Simulation summary

crystal; system; theory; remark; normal stress along the film's 5.03 Å in-plane cell edge for bulk material under identical strain (compression negative) [GPa]; in-plane stress perpendicular to the 5.03 Å cell edge in the bulk crystal at the same strain (tensile positive) [GPa]; magnitude of σ_xy in the identically strained bulk (x along the 5.03 Å cell edge, y in-plane) [GPa]; σ_surf along the 5.03 Å cell vector (tension-positive convention) [N/m]; surface stress in the in-plane direction orthogonal to the 5.03 Å edge of the surface cell (positive values tensile) [N/m]; absolute shear surface stress along the 5.03 Å lattice vector [N/m]
slab model of the monoclinic Hf0.5Zr0.5O2 (001) surface (P21/c, free-standing, 6 cation layers); alternating Hf and Zr planes, -1.5% biaxial strain, clean surfaces; r2SCAN+rVV10; not checked against measurements; -6.42; -7.10; 0.00; 3.39; 5.99; 5.43